formula & system & method & remark & ⟨Z*_aa⟩ of Be [e] & mean Be BEC along b [e] & mean cc component of the Born effective charge tensor of Be [e] & ⟨Z*_aa⟩ of Mg [e] & mean Mg BEC along b [e] & mean cc component of the Born effective charge tensor of Mg [e] \\
\hline
rock-salt MgO supercell with 4 of its 16 Mg atoms replaced by Be & stress-free P1 structure, one SQS configuration, axes of the pseudocubic cell with a ≤ b ≤ c & PBEsol on r²SCAN+rVV10 geometries & not checked against measurements & 1.85 & 1.87 & 1.82 & 1.97 & 1.97 & 1.98 \\
rock-salt MgO supercell with 2 of its 16 Mg atoms replaced by Be & one quasi-random cell, (001) film clamped to the lattice of TiN, space group P1, pseudocubic axes a ≤ b & PBEsol on r²SCAN+rVV10 geometries & not checked against measurements & 1.90 & 1.93 & 1.92 & 1.98 & 1.98 & 1.96 \\
rock-salt MgO supercell with 12 of its 16 Mg atoms replaced by Be & lowest-energy config. found, stress = 0, SG I4132, pseudocubic a ≤ b ≤ c & PBEsol on r²SCAN+rVV10 geometries & not checked against measurements; the rock-salt cell is probably only metastable; the structure is a saddle, not a minimum & 2.21 & 2.21 & 2.21 & 1.97 & 1.97 & 1.97 \\
rock-salt MgO supercell with 5 of its 16 Mg atoms replaced by Be & stress-free P1 structure, one SQS configuration, axes of the pseudocubic cell with a ≤ b ≤ c & PBEsol on r²SCAN+rVV10 geometries & not checked against measurements & 1.85 & 1.81 & 1.75 & 1.97 & 1.98 & 2.01 \\